DFT results

Compound & Space group & System & Theory & Result \\
\hline
Ca2In5Ga & I4/mmm & Pb substituting for In (next to 4 Ca, 2 Ga and 6 In), 1 in 20 & DFT (PBEsol) & electronic density of states near the Fermi level (within about 0.4 eV) 0.486 states/eV per atom \\
tetragonal TaVPd6 & P4/mmm, #123 & Zr_{Ta} defect, site fraction 1/4 & hybrid DFT (HSE06) & electronic density of states near the Fermi level (within about 0.4 eV) 0.155 states/eV per atom; net spin magnetization integrated over the cell 8.057 Bohr magnetons; largest local magnetic moment (spin contribution) 2.057 Bohr magnetons \\
tetragonal RuRhCoAl3 & P4mm, #99 & Ge_{Al} defect (next to 4 Rh and 4 Ru), site fraction 1/12 & DFT (r2SCAN) & electronic density of states near the Fermi level (within about 0.4 eV) 0.317 states/eV per atom \\
tetragonal ScPt5Pd2 & I4/mmm, #139 & Pt_{Pd}^{×} defect, 32-atom supercell & hybrid DFT (HSE06) & electronic density of states near the Fermi level (within about 0.4 eV) 0.669 states/eV per atom \\
monoclinic Fe13Ga9 & C2/m, #12 & H_{i}^{×} defect, 44-atom supercell & r²SCAN+rVV10 & electronic density of states near the Fermi level (within about 0.4 eV) 0.476 states/eV per atom; spin polarisation of the electronic states near the Fermi level -36.76 %; net spin magnetization integrated over the cell 64.62 Bohr magnetons; largest local magnetic moment (spin contribution) 2.795 Bohr magnetons \\
tetragonal Ti2WCo & P4/mmm, #123 & V_{Ti}^{×} defect, 32-atom supercell & DFT (PBEsol) & electronic density of states near the Fermi level (within about 0.4 eV) 0.906 states/eV per atom; spin polarisation of the electronic states near the Fermi level -0.14 %; largest local magnetic moment (spin contribution) 0.080 Bohr magnetons \\
Ti2GaC MAX phase & - & Pt_{Ga} defect, site fraction 1/8 & optB88-vdW & electronic density of states near the Fermi level (within about 0.4 eV) 0.501 states/eV per atom \\
tetragonal Sr2Pd4GeAs3 & P-4m2, #115 & - & HISS & electronic density of states near the Fermi level (within about 0.4 eV) 0.394 states/eV per atom \\
tetragonal YTi2Pd9 & P4/mmm, #123 & Y_{Pd}^{×} defect (site 3 of 4), 24-atom supercell & rev-vdW-DF2 & electronic density of states near the Fermi level (within about 0.4 eV) 0.466 states/eV per atom \\
HfZr2Ti4N7 & R3m & B substituting for N (site 7 of 7), 4.76% B & HSEsol & electronic density of states near the Fermi level (within about 0.4 eV) 0.280 states/eV per atom \\
tetragonal Cu2Ge & P4/nmm, #129 & V_{Cu}^{×} defect (12-fold site), 24-atom supercell & hybrid DFT (HSE06) & electronic density of states near the Fermi level (within about 0.4 eV) 0.271 states/eV per atom \\
hexagonal SrPt6Ga4 & P-6m2, #187 & - & rVV10 & electronic density of states near the Fermi level (within about 0.4 eV) 0.366 states/eV per atom \\